{"compound": "wurtzite AlN with Sr on 4.17% of the cation sites and Zr on 4.17% of the cation sites", "system": "stress-free, one quasi-random Al44Sr2Zr2N48 cell", "method": "r2SCAN+rVV10", "remark": "this method missed its lab check", "high-frequency dielectric constant perpendicular to the c axis": 4.49, "high-frequency dielectric constant parallel to the c axis": 4.68}
{"compound": "Al0.75Sc0.25N (wurtzite), Zn content 4.17% and Si content 4.17% of cation sites", "system": "fully relaxed, single Al32Sc12Si2Zn2N48 SQS", "method": "LDA", "remark": "the same calculation in r2SCAN+rVV10 missed its lab check", "high-frequency dielectric constant perpendicular to the c axis": 5.23, "high-frequency dielectric constant parallel to the c axis": 5.50}
{"compound": "AlN (wurtzite), Ca content 8.33% and Hf content 8.33% of cation sites", "system": "(0001)-oriented film at -3% biaxial strain, single Al40Ca4Hf4N48 special quasirandom structure", "method": "PBEsol", "remark": "the same calculation in r2SCAN+rVV10 missed its lab check", "high-frequency dielectric constant perpendicular to the c axis": 5.00, "high-frequency dielectric constant parallel to the c axis": 5.29}
{"compound": "wurtzite AlN with La on 16.7% of the cation sites, with the dopants confined to every second basal plane", "system": "stress-free, Al40La8N48 cell", "method": "HSE06", "remark": "the same calculation in r2SCAN+rVV10 missed its lab check", "high-frequency dielectric constant perpendicular to the c axis": 5.01, "high-frequency dielectric constant parallel to the c axis": 4.90}
{"compound": "indium-doped wurtzite GaN (8.33% of cation sites)", "system": "(0001)-oriented film at +1% biaxial strain, single Ga44In4N48 special quasirandom structure", "method": "PBEsol", "remark": "the same calculation in r2SCAN+rVV10 missed its lab check", "high-frequency dielectric constant perpendicular to the c axis": 6.17, "high-frequency dielectric constant parallel to the c axis": 6.28}
{"compound": "GaN (wurtzite), Ca content 8.33% and Zr content 8.33% of cation sites", "system": "(0001)-oriented film at +2% biaxial strain, single Ga40Ca4Zr4N48 special quasirandom structure", "method": "r2SCAN+rVV10", "remark": "this method missed its lab check", "high-frequency dielectric constant perpendicular to the c axis": 5.88, "high-frequency dielectric constant parallel to the c axis": 5.94}
{"compound": "GaN (wurtzite), Mg content 37.5% and W content 12.5% of cation sites", "system": "fully relaxed, single Ga24Mg18W6N48 SQS", "method": "HSE06", "remark": "the same calculation in r2SCAN+rVV10 missed its lab check", "high-frequency dielectric constant perpendicular to the c axis": 5.36, "high-frequency dielectric constant parallel to the c axis": 5.67}
{"compound": "Ti,C-codoped wurtzite AlN with 2.08% of the cation sites occupied by Ti and 2.08% of the anion sites by C", "system": "fully relaxed, single Al47TiCN47 SQS", "method": "r2SCAN+rVV10", "remark": "this method missed its lab check", "high-frequency dielectric constant perpendicular to the c axis": 4.29, "high-frequency dielectric constant parallel to the c axis": 4.57}
{"compound": "wurtzite AlN with Hf on 6.25% of the cation sites and compensating vacancies on 2.08% of the cation sites", "system": "(0001) film at +1% biaxial strain, one quasi-random Al44Hf3N48 cell", "method": "r2SCAN", "remark": "the same calculation in r2SCAN+rVV10 missed its lab check", "high-frequency dielectric constant perpendicular to the c axis": 4.40, "high-frequency dielectric constant parallel to the c axis": 4.58}
{"compound": "scandium-doped wurtzite AlN (50% of cation sites)", "system": "(0001)-oriented film at +1% biaxial strain, single Al24Sc24N48 special quasirandom structure", "method": "r2SCAN+rVV10", "remark": "this method missed its lab check", "high-frequency dielectric constant perpendicular to the c axis": 5.41, "high-frequency dielectric constant parallel to the c axis": 5.84}
{"compound": "wurtzite GaN with Be on 6.25% of the cation sites and compensating vacancies on 2.08% of the N sites", "system": "stress-free, one quasi-random Ga45Be3N47 cell", "method": "LDA", "remark": "the same calculation in r2SCAN+rVV10 missed its lab check", "high-frequency dielectric constant perpendicular to the c axis": 5.75, "high-frequency dielectric constant parallel to the c axis": 5.99}
{"compound": "wurtzite Zn0.67Mg0.33O with S on 4.17% of the anion sites", "system": "stress-free, one quasi-random Zn32Mg16O46S2 cell", "method": "LDA", "remark": "the same calculation in r2SCAN+rVV10 missed its lab check", "high-frequency dielectric constant perpendicular to the c axis": 4.12, "high-frequency dielectric constant parallel to the c axis": 4.22}
{"compound": "AlN (wurtzite), Zn content 8.33% and Ti content 8.33% of cation sites", "system": "(0001)-oriented film at -3% biaxial strain, single Al40Zn4Ti4N48 special quasirandom structure", "method": "PBEsol", "remark": "the same calculation in r2SCAN+rVV10 missed its lab check", "high-frequency dielectric constant perpendicular to the c axis": 5.08, "high-frequency dielectric constant parallel to the c axis": 5.60}
{"compound": "AlN (wurtzite), Mg content 8.33% and Ti content 8.33% of cation sites", "system": "(0001)-oriented film at -2% biaxial strain, single Al40Mg4Ti4N48 special quasirandom structure", "method": "LDA", "remark": "the same calculation in r2SCAN+rVV10 missed its lab check", "high-frequency dielectric constant perpendicular to the c axis": 4.87, "high-frequency dielectric constant parallel to the c axis": 5.27}
{"compound": "wurtzite GaN with Sr on 12.5% of the cation sites and Ge on 12.5% of the cation sites", "system": "stress-free, one quasi-random Ga36Sr6Ge6N48 cell", "method": "r2SCAN+rVV10", "remark": "this method missed its lab check", "high-frequency dielectric constant perpendicular to the c axis": 5.83, "high-frequency dielectric constant parallel to the c axis": 5.90}
{"compound": "GaN (wurtzite), Li content 12.5% and Hf content 25% of cation sites", "system": "fully relaxed, single Ga30Hf12Li6N48 SQS", "method": "HSE06", "remark": "the same calculation in r2SCAN+rVV10 missed its lab check", "high-frequency dielectric constant perpendicular to the c axis": 5.37, "high-frequency dielectric constant parallel to the c axis": 5.64}
{"compound": "GaN (wurtzite), Mg content 8.33% and Zr content 8.33% of cation sites", "system": "(0001)-oriented film at 0% biaxial strain, single Ga40Mg4Zr4N48 special quasirandom structure", "method": "r2SCAN", "remark": "the same calculation in r2SCAN+rVV10 missed its lab check", "high-frequency dielectric constant perpendicular to the c axis": 5.58, "high-frequency dielectric constant parallel to the c axis": 5.76}
{"compound": "ZnO (wurtzite), Na content 8.33% and Al content 8.33% of cation sites", "system": "fully relaxed, single Zn40Na4Al4O48 SQS", "method": "PBEsol", "remark": "the same calculation in r2SCAN+rVV10 missed its lab check", "high-frequency dielectric constant perpendicular to the c axis": 4.73, "high-frequency dielectric constant parallel to the c axis": 4.75}
{"compound": "GaN (wurtzite), Mg content 25% and Nb content 12.5% of cation sites", "system": "fully relaxed, single Ga30Mg12Nb6N48 SQS", "method": "r2SCAN+rVV10", "remark": "this method missed its lab check", "high-frequency dielectric constant perpendicular to the c axis": 5.73, "high-frequency dielectric constant parallel to the c axis": 5.99}
{"compound": "wurtzite Al0.75Sc0.25N doped with Hf (12.5% of cation sites), charge-compensated by cation vacancies (4.17% of cation sites)", "system": "fully relaxed, single Al28Sc12Hf6N48 SQS", "method": "PBEsol", "remark": "the same calculation in r2SCAN+rVV10 missed its lab check", "high-frequency dielectric constant perpendicular to the c axis": 5.67, "high-frequency dielectric constant parallel to the c axis": 6.08}
{"compound": "wurtzite ZnO with Be on 50% of the cation sites", "system": "stress-free, one quasi-random Zn24Be24O48 cell", "method": "HSE06", "remark": "the same calculation in r2SCAN+rVV10 missed its lab check", "high-frequency dielectric constant perpendicular to the c axis": 3.35, "high-frequency dielectric constant parallel to the c axis": 3.42}
{"compound": "wurtzite GaN with B on 4.17% of the cation sites", "system": "(0001) film at -3% biaxial strain, one quasi-random Ga46B2N48 cell", "method": "PBEsol", "remark": "the same calculation in r2SCAN+rVV10 missed its lab check", "high-frequency dielectric constant perpendicular to the c axis": 5.60, "high-frequency dielectric constant parallel to the c axis": 6.07}
{"compound": "lutetium-doped wurtzite AlN (41.7% of cation sites)", "system": "fully relaxed, single Al28Lu20N48 SQS", "method": "r2SCAN", "remark": "the same calculation in r2SCAN+rVV10 missed its lab check", "high-frequency dielectric constant perpendicular to the c axis": 5.15, "high-frequency dielectric constant parallel to the c axis": 5.33}
{"compound": "magnesium-doped wurtzite ZnO (50% of cation sites)", "system": "(0001)-oriented film at 0% biaxial strain, single Zn24Mg24O48 special quasirandom structure", "method": "r2SCAN", "remark": "the same calculation in r2SCAN+rVV10 missed its lab check", "high-frequency dielectric constant perpendicular to the c axis": 3.38, "high-frequency dielectric constant parallel to the c axis": 3.45}
{"compound": "wurtzite Al0.75Sc0.25N with Si on 2.08% of the cation sites and C on 2.08% of the anion sites", "system": "stress-free, one quasi-random Al35Sc12SiCN47 cell", "method": "r2SCAN+rVV10", "remark": "this method missed its lab check", "high-frequency dielectric constant perpendicular to the c axis": 4.84, "high-frequency dielectric constant parallel to the c axis": 5.09}
{"compound": "boron-doped wurtzite GaN (16.7% of cation sites)", "system": "(0001)-oriented film at +2% biaxial strain, single Ga40B8N48 special quasirandom structure", "method": "PBEsol", "remark": "the same calculation in r2SCAN+rVV10 missed its lab check", "high-frequency dielectric constant perpendicular to the c axis": 6.00, "high-frequency dielectric constant parallel to the c axis": 5.98}
{"compound": "Hf,C-codoped wurtzite Al0.67Sc0.33N with 4.17% of the cation sites occupied by Hf and 4.17% of the anion sites by C", "system": "fully relaxed, single Al30Sc16Hf2C2N46 SQS", "method": "LDA", "remark": "the same calculation in r2SCAN+rVV10 missed its lab check", "high-frequency dielectric constant perpendicular to the c axis": 5.68, "high-frequency dielectric constant parallel to the c axis": 6.13}
{"compound": "aluminum-doped wurtzite Ga0.75Sc0.25N (50% of cation sites)", "system": "fully relaxed, single Al24Sc12Ga12N48 SQS", "method": "LDA", "remark": "the same calculation in r2SCAN+rVV10 missed its lab check", "high-frequency dielectric constant perpendicular to the c axis": 5.43, "high-frequency dielectric constant parallel to the c axis": 5.66}
{"compound": "wurtzite AlN with Y on 33.3% of the cation sites", "system": "(0001) film at -3% biaxial strain, one quasi-random Al32Y16N48 cell", "method": "PBEsol", "remark": "the same calculation in r2SCAN+rVV10 missed its lab check", "high-frequency dielectric constant perpendicular to the c axis": 5.72, "high-frequency dielectric constant parallel to the c axis": 5.79}
{"compound": "Al0.75Sc0.25N (wurtzite), Mg content 2.08% and Si content 2.08% of cation sites", "system": "fully relaxed, single Al34Sc12SiMgN48 SQS", "method": "r2SCAN+rVV10", "remark": "this method missed its lab check", "high-frequency dielectric constant perpendicular to the c axis": 4.79, "high-frequency dielectric constant parallel to the c axis": 5.01}
{"compound": "wurtzite GaN with B on 20.8% of the cation sites", "system": "stress-free, one quasi-random Ga38B10N48 cell", "method": "r2SCAN+rVV10", "remark": "this method missed its lab check", "high-frequency dielectric constant perpendicular to the c axis": 5.33, "high-frequency dielectric constant parallel to the c axis": 5.58}
{"compound": "indium-doped wurtzite AlN (8.33% of cation sites)", "system": "(0001)-oriented film at 0% biaxial strain, single Al44In4N48 special quasirandom structure", "method": "PBEsol", "remark": "the same calculation in r2SCAN+rVV10 missed its lab check", "high-frequency dielectric constant perpendicular to the c axis": 4.76, "high-frequency dielectric constant parallel to the c axis": 4.99}